DFT results

compound; symmetry; functional; volume [A^3/atom]
Ca4Po3Te; Pm-3m; GAM; 37